* aqueous Si–N bond cleavage by HF at a Si(NH$_{2}$)-NH corner site of the Si$_{4}$(NH)$_{6}$ cage model of silicon nitride (other corners H-terminated), 3 additional explicit water molecules, 1 M etchant, direct pathway without adduct formation: LC-ωPBE-D3(BJ)/SMD//B3LYP-D4 (remark: this method missed its lab check) G(reactant complex) − G(separated reactants) at 25 °C -0.6 kJ/mol, activation free energy with respect to the isolated reactants at 25 °C (Si–F formation with Si–N scission) 3.2 kJ/mol, Gibbs free energy of the product complex relative to the separated reactants at 25 °C -102.7 kJ/mol